[PBE0-D3(BJ) on r²SCAN+rVV10 geometries] amorphous-phase Zr2Al2O7, one N2 molecule, energetically preferred site in one glass model, centered 1.86 Å from the nearest atom of the unperturbed network, closest approach N–O at 2.28 Å (remark: not checked against measurements; a learned potential made the glass; for the intact gas, which may also react with the glass): incorporation energy relative to the isolated gas species (negative if bound) = 2.79 eV
[RPBE on r²SCAN geometries] Ti3SiC2 (space group P63/mmc), Ir on Ti's site, the lowest of the inequivalent sites (remark: not checked against measurements): dissolution energy of Ir with elemental bulk Ir and Ti as reference states = 2.11 eV